First-principles data

[RPBE//r2SCAN+rVV10] Ru(0001) with 8.9 O/nm² on the terrace, etch step *RuO3 + *O → RuO4(g) (the Ru is an adatom, and takes O from the terrace), simulation cell with a 1.01 nm² cross-section parallel to the surface (remark: not checked against measurements; a higher saddle may lie on the way; a lower path may exist): activation energy = 1.11 eV, Ea,rev (from the adsorbed products) = 0.07 eV, maximum energy climb along the path through desorption, from any state to a later one = 2.22 eV
[HSE06-D3(BJ)//r2SCAN+rVV10] otherwise Cl-terminated Si(001)-(2×1) with rebonded SB steps, reaction CH3* + H* → CH4(g) (recombinative desorption) at two neighbouring rebonded atoms at a step's foot (Si-CH3 and Ge-H), cell cross-section 4.73 nm² parallel to the surface (remark: r2SCAN+rVV10 missed its lab check on barriers): activation energy = 2.67 eV, activation energy of the reverse reaction starting from the adsorbed products = 1.00 eV
[r2SCAN+rVV10] amorphous SiO2 surface with an OH density of 4.1 nm⁻², reaction O-H* + SiMe3(OMe) → O-SiMe2(OMe)* + CH4 (first ligand exchange), cell cross-section 1.45 nm² parallel to the surface (remark: this method missed its lab check on barriers; a higher saddle may lie on the way; one patch of a glass that a learned potential made; the reference surface relaxed to a lower form): activation barrier relative to the adsorbed state = 1.80 eV, apparent activation energy (TS relative to the separated reactants) = 0.78 eV, activation energy of the reverse reaction starting from the adsorbed products = 2.68 eV, overall barrier height, largest energy difference between any state and a later, higher one, counting desorption = 1.80 eV
[r2SCAN+rVV10] (2×1) Si(100) with H on every dimer atom, one each, etch step (*Si)Si(OH)3 + HF(g) → *SiH + SiF(OH)3(g) (HF breaking the last Si-Si back bond; once the site has reacted with 2 H2O), simulation cell with a 1.18 nm² cross-section parallel to the surface (remark: this method missed its lab check on barriers): activation barrier relative to the adsorbed state = 1.44 eV, energy of the transition state relative to the isolated reactants = 0.94 eV, Ea,rev (from the adsorbed products) = 2.92 eV
[r2SCAN+rVV10] clean Mo(110) surface, reaction aniline → C6H6N* + H* (by C-H scission), cell footprint 1.12 nm² (remark: this method missed its lab check on barriers): activation energy from the adsorbed state = 0.94 eV, apparent barrier (transition state vs. separated reactants) = -2.53 eV
[PBE0-D3(BJ) on r2SCAN+rVV10 geometries] fluorosilicate glass (SiOF) with 7% F (modelled as Si36F8O68), reaction Si-F + NH3 → Si-NH2 + HF of one molecule with one Si-F bond, at the bond with the lowest transition state found (remark: barely checked against measurements; the glass is a bond-switching model; probably about 0.2 eV too low, to judge by coupled cluster on molecules): barrier height from the molecule's lowest-energy configuration adjacent to the bond = 0.72 eV
[rev-vdW-DF2//r2SCAN+rVV10] model native oxide of Mo: a-MoO3, 4.1 OH nm⁻², reaction O-H* + MoOF4 → O-MoOF3* + HF, cell footprint 1.46 nm² (remark: r2SCAN+rVV10 missed its lab check on barriers; a lower path may exist; from a constrained structure, not a true saddle; one patch of a glass that a learned potential made): activation energy from the adsorbed state = 0.62 eV, apparent barrier (transition state vs. separated reactants) = -0.22 eV
[rev-vdW-DF2//r2SCAN+rVV10] amorphous InGaZnO4 with 6.9 OH per nm², reaction O-H* + O-BCl2* → (O)2BCl* + HCl (later ligand exchange; following O-H* + BCl3 → O-BCl2* + HCl; the grafted B is bonded to one O and one OH of the surface), 1.16 nm² cell (remark: r2SCAN+rVV10 missed its lab check on barriers; a higher saddle may lie on the way; no saddle was found; one patch of a glass that a learned potential made): ΔE‡ (from the start of the path) = 1.26 eV
[optB88-vdW//r2SCAN+rVV10] bare TiN(100), reaction Mo(PhEt)2 → C16H19Mo* + H* (by C-H scission, on the surface's metal atoms; Mo(PhEt)2 = bis(ethylbenzene)molybdenum) at a full inhibitor layer of pyridine (bound by pyridine → C5H4N* + ½ H2; 4.5 per nm²), less one molecule per cell,, 1.78 nm² cell (remark: not checked against measurements; an unconfirmed saddle): activation energy from the adsorbed state = 2.18 eV
[RPBE//r2SCAN+rVV10] otherwise bare AlN(10-10), reaction C2H5* + H* → C2H6(g) (recombinative desorption) at two bonded surface atoms (Al-C2H5 and N-H), cell cross-section 1.23 nm² parallel to the surface (remark: r2SCAN+rVV10 missed its lab check on barriers): activation energy = 1.78 eV, activation energy of the reverse reaction starting from the adsorbed products = 0.80 eV
[RPBE//r2SCAN+rVV10] unpassivated, adsorbate-free Ge(001) surface, 2×1, reaction NH3(g) → NH2* + H* (dissociative adsorption) at neighbouring atoms of two dimers in one row (bare Ge and bare Ge), cell cross-section 2.56 nm² parallel to the surface (remark: r2SCAN+rVV10 missed its lab check on barriers): activation barrier relative to the adsorbed state = 1.32 eV, apparent activation energy (TS relative to the separated reactants) = 0.66 eV, reverse barrier = 0.81 eV
[r2SCAN+rVV10] bare a-HfO2 slab, etch step CH3Cl(g) → CH3 (on 1 O) + Cl (on 1 Hf) (CH3Cl breaking its C-Cl bond), simulation cell with a 1.19 nm² cross-section parallel to the surface (remark: not checked against measurements; one patch of a glass that a learned potential made): activation barrier relative to the adsorbed state = 1.30 eV, energy of the transition state relative to the isolated reactants = 0.22 eV, reverse barrier = 2.04 eV
[HSE06-D3(BJ)//r2SCAN+rVV10] hydroxyl-terminated β-Ga2O3(010), 5.8 terminal OH and 5.8 bridging OH per nm², reaction O-H* + Hf(NEtMe)4 → O-Hf(NEtMe)3* + HNEtMe (first ligand exchange), cell cross-section 1.37 nm² parallel to the surface (remark: r2SCAN+rVV10 missed its lab check on barriers; a barrierless path may exist; a lower path may exist): activation barrier relative to the adsorbed state = 0.12 eV, apparent activation energy (TS relative to the separated reactants) = -1.53 eV, activation energy of the reverse reaction starting from the adsorbed products = 0.80 eV, overall barrier height, largest energy difference between any state and a later, higher one, counting desorption = 0.71 eV
[optB88-vdW//r2SCAN+rVV10] amorphous Al2O3 surface with an OH density of 7.2 nm⁻², reaction SiMe3(OMe) → SiMe3* + OMe* (SiMe3(OMe) = methoxytrimethylsilane), cell footprint 1.11 nm² (remark: r2SCAN+rVV10 missed its lab check on barriers; one patch of a glass that a learned potential made; the slab has a lower form): activation energy from the adsorbed state = 1.16 eV, apparent barrier (transition state vs. separated reactants) = -0.11 eV
[r2SCAN on r2SCAN+rVV10 geometries] amorphous Si40O40N18C10H14 cell representing SiOCN with 11 at.% H, reaction Si-O + H2O → Si-OH + H-O of one molecule with one Si-O bond, via the lowest-energy TS located among the bonds studied (remark: barely checked against measurements; the glass is a bond-switching model; probably about 0.2 eV too low, to judge by coupled cluster on molecules): barrier height from the molecule's lowest-energy configuration adjacent to the bond = 0.90 eV
[RPBE//r2SCAN+rVV10] clean TiSi2(001) with the C54 structure, reaction RuCpEt(CO)2 → Ru(C5H5)Et(CO)* + CO* (RuCpEt(CO)2 = dicarbonyl(cyclopentadienyl)(ethyl)ruthenium), cell footprint 1.57 nm² (remark: r2SCAN+rVV10 missed its lab check on barriers; a higher saddle may lie on the way; includes a rearrangement of the surface; other bonds change too; the adsorbed molecule has a nearly broken bond; the slab has a lower form): activation energy from the adsorbed state = 0.09 eV
[HSE06-D3(BJ)//r2SCAN+rVV10] H-passivated Si(001)-2×1, except at the reaction site, with a single Ga atom in the closest non-bonded top-layer site of the same type, reaction Si2H6(g) → SiH3* + SiH3* (dissociative adsorption) at the two atoms of one dimer (bare Si and bare Si), Ga without H, 2.36 nm² supercell (remark: r2SCAN+rVV10 missed its lab check on barriers): activation barrier relative to the adsorbed state = 0.69 eV, apparent activation energy (TS relative to the separated reactants) = -0.10 eV, reverse barrier = 2.80 eV, ΔE‡_overall, largest rise from any state to a subsequent one = 0.69 eV
[RPBE//r2SCAN+rVV10] clean Si(001)-2x1, one subsurface As just under the site, reaction SiH3CH3(g) → SiH2CH3* + H* (dissociative adsorption) at the two atoms of one dimer (bare Si and bare Si), cell cross-section 2.36 nm² parallel to the surface (remark: r2SCAN+rVV10 missed its lab check on barriers; its electronic state is in doubt): activation barrier relative to the adsorbed state = 0.24 eV, apparent activation energy (TS relative to the separated reactants) = 0.38 eV, reverse barrier = 1.82 eV, ΔE‡_overall, largest rise from any state to a subsequent one = 0.38 eV
[RPBE//r2SCAN+rVV10] clean (11-20) surface of AlN, reaction Be (adatom) + Al (top layer) → Be (top layer) + Al (adatom) (an adatom's exchange into the top layer), cell cross-section 1.07 nm² parallel to the surface (remark: not checked against measurements): activation energy = 1.04 eV, reverse barrier = 1.69 eV
[HSE06-D3(BJ)//r2SCAN+rVV10] clean ZnO(10-10) surface (wurtzite, B4), reaction MoO2Cl* → MoO2* + Cl* (further dissociation; following MoO2Cl2 → MoO2Cl* + Cl*; the grafted Mo is bonded to two O of the surface), cell cross-section 1.34 nm² parallel to the surface (remark: not checked against measurements): activation energy = 0.31 eV, reverse barrier = 0.21 eV
[r2SCAN+rVV10] Rh(111) with 1.0 Br/nm² on the terrace, etch step *Rh + *Br → RhBr(g) (the Rh is an adatom, and takes Br from the terrace), simulation cell with a 0.99 nm² cross-section parallel to the surface (remark: not checked against measurements; r2SCAN+rVV10's magnetism here may be an artefact): ΔE‡ relative to the initial state = 0.19 eV, Ea,rev (from the adsorbed products) = 0.15 eV
[rev-vdW-DF2//r2SCAN+rVV10] amorphous TiO2 surface with an OH density of 4.1 nm⁻², reaction HfCp2Me2 → Hf(C5H5)2Me* + Me* (HfCp2Me2 = bis(cyclopentadienyl)dimethylhafnium), cell footprint 1.46 nm² (remark: r2SCAN+rVV10 missed its lab check on barriers; a lower path may exist; one patch of a glass that a learned potential made): activation energy from the adsorbed state = 0.53 eV, apparent barrier (transition state vs. separated reactants) = -0.37 eV
[rev-vdW-DF2//r2SCAN+rVV10] clean W(110) surface, reaction C7H5O* + H2 → benzaldehyde + H* at a full inhibitor layer of benzaldehyde (bound by benzaldehyde → C7H5O* + ½ H2; 2.0 per nm²), cell footprint 1.48 nm² (remark: r2SCAN+rVV10 missed its lab check on layers' densities and losses; a lower path may exist): activation energy from the adsorbed state = 0.62 eV, apparent barrier (transition state vs. separated reactants) = 0.58 eV, largest barrier from any local minimum along the path = 0.87 eV
[HSE06-D3(BJ)//r2SCAN+rVV10] (11-20) facet of α-AlF3, ligand transfer F* + Si(CH3)4 → CH3* + SiF(CH3)3, which hands CH3 to a top Al atom (originally bonded to 5 F), simulation cell with a 1.39 nm² cross-section parallel to the surface (remark: r2SCAN+rVV10 missed its lab check on barriers): activation barrier relative to the adsorbed state = 1.17 eV, energy of the transition state relative to the isolated reactants = 0.51 eV, Ea,rev (from the adsorbed products) = 1.13 eV, maximum energy climb along the path through desorption, from any state to a later one = 1.17 eV
[rev-vdW-DF2//r2SCAN+rVV10] clean (10-10) surface of Al0.5Ga0.5N, reaction NH3(g) → NH2* + H* (dissociative adsorption; NH2 goes to the Ga atom and H to the N atom) at two bonded surface atoms (bare Ga and bare N), cell cross-section 1.27 nm² parallel to the surface (remark: r2SCAN+rVV10 missed its lab check on barriers; one random arrangement of the alloy; the adsorbed state is at another site): activation barrier relative to the adsorbed state = 1.15 eV
[HSE06-D3(BJ)//r2SCAN+rVV10] NH2/NH-terminated amorphous Si3N4 (4.3 NH2/nm², 4.3 NH/nm²), reaction N-H* + Ru(acac)3 → N-Ru(acac)2* + Hacac (Ru(acac)3 = tris(acetylacetonato)ruthenium), cell footprint 2.33 nm² (remark: r2SCAN+rVV10 missed its lab check on barriers; its edge-sharing tetrahedra may be unusually reactive; one patch of a glass that a learned potential made; the slab has a lower form): activation energy from the adsorbed state = 1.66 eV, apparent barrier (transition state vs. separated reactants) = 0.35 eV
[RPBE//r2SCAN+rVV10] H-covered GaP(001)-2×2, reaction Ga(CH3)3(g) + H* → Ga(CH3)2* + CH4(g) (exchange with a surface group; the molecule's C atom bonds to the surface group's H atom, and the rest of the molecule stays on the surface) at a surface P atom, one H on each dimer, 1.18 nm² cell (remark: not checked against measurements): activation barrier relative to the adsorbed state = 1.03 eV, apparent activation energy (TS relative to the separated reactants) = 1.13 eV, activation energy of the reverse reaction starting from the adsorbed products = 1.38 eV, overall barrier height, largest energy difference between any state and a later, higher one, counting desorption = 1.13 eV
[r2SCAN+rVV10] hydroxylated m-ZrO2(-111) (4.5 bridging OH nm⁻²), reaction O-H* + SiCl4 → O-SiCl3* + HCl (first ligand exchange), cell cross-section 1.33 nm² parallel to the surface (remark: this method missed its lab check on barriers; the products lie above the transition state; the saddle covers only part of the step): activation barrier relative to the adsorbed state = 0.67 eV, apparent activation energy (TS relative to the separated reactants) = -1.24 eV, overall barrier height, largest energy difference between any state and a later, higher one, counting desorption = 0.77 eV
[r2SCAN+rVV10] clean Pd(111) surface, etch step CH3Cl(g) → CH3 (on 1 Pd) + Cl (on 3 Pd) (CH3Cl breaking its C-Cl bond), simulation cell with a 1.05 nm² cross-section parallel to the surface (remark: not checked against measurements; r2SCAN+rVV10's magnetism here may be an artefact): activation barrier relative to the adsorbed state = 0.80 eV, energy of the transition state relative to the isolated reactants = 0.13 eV, reverse barrier = 1.72 eV, max_(i<j) (Ej − Ei) along the reaction path = 0.80 eV
[rev-vdW-DF2//r2SCAN+rVV10] otherwise uncovered Si0.75Ge0.25(001)-2×1, commensurate with the silicon lattice at −1.0% strain, reaction Cl* + H* → HCl(g) (recombinative desorption) at the two atoms of one dimer (Si-Cl and Si-H), cell cross-section 2.36 nm² parallel to the surface (remark: r2SCAN+rVV10 missed its lab check on barriers; a lower path may exist; no saddle was found; one random arrangement of the alloy): activation energy = 2.58 eV
[rev-vdW-DF2//r2SCAN+rVV10] H-covered InP(001), 2×2 reconstructed, reaction CH3(g) + H* → CH4(g) (abstraction by a radical) at a surface P atom, a single H on every dimer, surface cell of 1.39 nm² (remark: r2SCAN+rVV10 missed its lab check on barriers): activation barrier relative to the adsorbed state = -0.02 eV, apparent activation energy (TS relative to the separated reactants) = -0.16 eV, activation energy of the reverse reaction starting from the adsorbed products = 1.54 eV, overall barrier height, largest energy difference between any state and a later, higher one, counting desorption = 0.17 eV
[rev-vdW-DF2 on r2SCAN+rVV10 geometries] amorphous Si28B6P4O75 (BPSG, 3 B : 2 P : 14 Si), reaction Si-O + H2O → Si-OH + H-O of one molecule with one Si-O bond, one bond chosen as representative, 1.61 Å long, coordination 4 O at the attacked Si and 2 Si at the leaving O, angle at that O 144° (remark: barely checked against measurements; the glass is a bond-switching model; other bonds change too; probably about 0.2 eV too low, to judge by coupled cluster on molecules; includes the molecule's move from another atom, where it may react more easily): barrier height from the molecule's lowest-energy configuration adjacent to the bond = 1.94 eV